Calculated properties

TiTa$_2$Si$_6$ (#21) was studied in LDA, where its volume equals 13.9 Å³ per atom.